DFT results

| formula | case | theory | remark | result |
|---|---|---|---|---|
| monoclinic HfO2(001) sandwiched between Ti3AlC(001) electrodes | Al on Ti's site (in the electrode's outer plane; nearest its centre are Al at 0.0 Å, O at 1.8 Å and C at 2.1 Å) in a stack | PBEsol on r2SCAN geometries | atoms' shifts narrowly missed their lab check; one small model of the interface; the stack's own moments are left out | initial-state O 1s binding energy shift due to the defect, for a single atom 1.8 Å from the defect centre -0.06 eV; initial-state C 1s binding energy shift due to the defect, for a single atom 2.1 Å from the defect centre 0.06 eV; initial-state Al 2p binding energy shift due to the defect, for a single atom 2.7 Å from the defect centre 0.17 eV; initial-state Al 2p binding energy shift due to the defect, for a single atom 2.8 Å from the defect centre -0.01 eV; defect-induced ΔEB(Ti 2p) (initial state, averaged over 2 atoms 2.8 Å from the defect center) -0.09 eV; initial-state Al 2p binding energy shift due to the defect, for a single atom 2.9 Å from the defect centre 0.01 eV |
| a-ZrO2-coated a-Al2O3 | O vacancy (charge 0; 5.5 Å into the amorphous ZrO2 from the interface; nearest its centre are Zr at 2.1 Å, Zr at 2.1 Å and Zr at 2.1 Å) in a stack | PBEsol on HSE06 geometries | atoms' shifts narrowly missed their lab check; one small model of the interface | initial-state O 1s binding energy shift due to the defect, for a single atom 3.7 Å from the defect centre -0.03 eV; initial-state O 1s binding energy shift due to the defect, for a single atom 3.8 Å from the defect centre -0.30 eV |
| amorphous HfO2 on amorphous In3GaZn2O8 | O vacancy with added 2 H (charge +4; 2.1 Å into the amorphous In3GaZn2O8 from the interface; nearest its centre are H at 1.5 Å, H at 1.6 Å and O at 1.9 Å) in a stack | PBEsol on HSE06 geometries | atoms' shifts narrowly missed their lab check; one small model of the interface; includes a wider rearrangement of the stack; the passivant doesn't stay bonded at the defect | initial-state O 1s binding energy shift due to the defect, for a single atom 2.8 Å from the defect centre 0.80 eV; initial-state Zn 2p binding energy shift due to the defect, for a single atom 2.9 Å from the defect centre 0.95 eV; defect-induced ΔEB(O 1s) (initial state, one atom 3.0 Å from the defect center, lower of 2 distinct values there) 0.51 eV; defect-induced ΔEB(O 1s) (initial state, one atom 3.0 Å from the defect center, higher of 2 distinct values there) 0.78 eV; initial-state O 1s binding energy shift due to the defect, for a single atom 3.1 Å from the defect centre 1.00 eV; defect-induced ΔEB(Ga 2p) (initial state, one atom 3.1 Å from the defect center, lower of 2 distinct values there) 0.64 eV |
| o-Hf0.5Zr0.5O2(100)/a-SiO2 heterostructure | O vacancy (charge 0; 0.4 Å into the orthorhombic Hf0.5Zr0.5O2 from the interface; nearest its centre are Si at 1.3 Å, Hf at 2.0 Å and Zr at 2.3 Å) in a stack | PBEsol on HSE06 geometries | atoms' shifts narrowly missed their lab check; one small model of the interface; the alloy is an ordered stand-in | defect-induced O 1s BE shift without final-state effects (one atom 2.4 Å from the defect center, maximum signed value of the 3 site types there) 0.25 eV; initial-state O 1s binding energy shift due to the defect, for a single atom 2.5 Å from the defect centre -0.14 eV; initial-state O 1s binding energy shift due to the defect, for a single atom 2.9 Å from the defect centre 0.00 eV; initial-state O 1s binding energy shift due to the defect, for a single atom 3.1 Å from the defect centre -0.01 eV; initial-state O 1s binding energy shift due to the defect, for a single atom 3.2 Å from the defect centre 0.01 eV; initial-state O 1s binding energy shift due to the defect, for a single atom 3.3 Å from the defect centre 0.14 eV |
| amorphous HfO2 on amorphous InGaZnO4 | interstitial O (charge +1; spin moment 1 μB; 4.2 Å into the amorphous HfO2 from the interface; nearest its centre are O at 0.0 Å, O at 1.3 Å and Hf at 2.4 Å) in a stack | PBEsol on HSE06 geometries | atoms' shifts narrowly missed their lab check; one small model of the interface; includes a wider rearrangement of the stack; atoms move off their sites | defect-induced ΔEB(O 1s) (initial state, one atom 3.8 Å from the defect center, lower of 2 distinct values there) -0.06 eV; defect-induced ΔEB(O 1s) (initial state, one atom 3.8 Å from the defect center, higher of 2 distinct values there) 0.28 eV; initial-state O 1s binding energy shift due to the defect, for a single atom 3.9 Å from the defect centre 0.08 eV |
| amorphous HfO2 between W(110) electrodes with 6.2 more O per nm² | Al on W's site (in the electrode's outer plane; nearest its centre are Al at 0.0 Å, O at 1.8 Å and W at 2.6 Å) in a stack | PBEsol on r2SCAN geometries | atoms' shifts narrowly missed their lab check; one small model of the interface; the stack has a lower, rebuilt form | initial-state O 1s binding energy shift due to the defect, for a single atom 2.8 Å from the defect centre -0.51 eV; initial-state W 4f binding energy shift due to the defect, for a single atom 2.9 Å from the defect centre -0.08 eV; initial-state W 4f binding energy shift due to the defect, for a single atom 3.0 Å from the defect centre 0.02 eV; initial-state W 4f binding energy shift due to the defect, for a single atom 3.1 Å from the defect centre 0.04 eV; initial-state O 1s binding energy shift due to the defect, for a single atom 3.2 Å from the defect centre 0.11 eV; initial-state O 1s binding energy shift due to the defect, for a single atom 3.3 Å from the defect centre -0.04 eV |
| Al2O3/Al0.25Ga0.75N(0001) | O vacancy (charge 0; 3.6 Å into the amorphous Al2O3 from the interface at the Ga face (0001) of Al0.25Ga0.75N; nearest its centre are Al at 1.6 Å, Al at 1.7 Å and Al at 2.1 Å) in a stack | PBEsol on HSE06 geometries | atoms' shifts narrowly missed their lab check; one small model of the interface; the glass has partly ordered | initial-state O 1s binding-energy shift caused by the defect, mean over 2 atoms 2.8 Å from the defect's centre, the 3rd highest in value of 3 sorts there -0.16 eV; initial-state O 1s BE shift due to the defect for the atom with the 2nd highest of 3 distinct values 2.8 Å from its center -0.05 eV; defect-induced O 1s BE shift without final-state effects (one atom 2.8 Å from the defect center, maximum signed value of the 3 site types there) 0.20 eV; defect-induced ΔEB(O 1s) (initial state, one atom 3.0 Å from the defect center, lower of 2 distinct values there) -0.03 eV; defect-induced ΔEB(O 1s) (initial state, one atom 3.0 Å from the defect center, higher of 2 distinct values there) 0.12 eV; initial-state Al 2p binding energy shift due to the defect, for a single atom 3.0 Å from the defect centre -0.06 eV |
| Al2O3/GaAs(001) stack (Ga-terminated substrate) | Ga dangling bond (backed by two As and one O) with added Cl (charge 0; 0.2 Å into the GaAs from the interface; nearest its centre are Cl at 1.1 Å, Ga at 1.1 Å and O at 2.4 Å) in a stack | PBEsol on HSE06 geometries | atoms' shifts narrowly missed their lab check; one small model of the interface | defect-induced ΔEB(O 1s) (initial state, one atom 3.6 Å from the defect center, lower of 2 distinct values there) -0.27 eV; defect-induced ΔEB(O 1s) (initial state, one atom 3.6 Å from the defect center, higher of 2 distinct values there) -0.08 eV; initial-state Ga 2p binding energy shift due to the defect, for a single atom 3.7 Å from the defect centre -0.02 eV; defect-induced ΔEB(Al 2p) (initial state, averaged over 2 atoms 3.9 Å from the defect center) -0.04 eV; initial-state O 1s binding energy shift due to the defect, for a single atom 3.9 Å from the defect centre 0.01 eV; initial-state Al 2p binding energy shift due to the defect, for a single atom 4.0 Å from the defect centre -0.02 eV |